PBEsol on HSE06 geometries predicts that silicon-site platinum (Pt_Si) in 4H-SiC (4H polytype, charge +1, spin 1/2, on the hexagonal site of Si, about Cs symmetry, nucleus: Si with 4 C at 1.86 to 1.88 Å, 3.15 Å from the atom with the most spin) (remark: the isotropic part lacks core polarization) has an isotropic ²⁹Si hyperfine coupling a of 5.59 MHz and an axial ²⁹Si hyperfine coupling b (A∥ = a + 2b) of -1.11 MHz.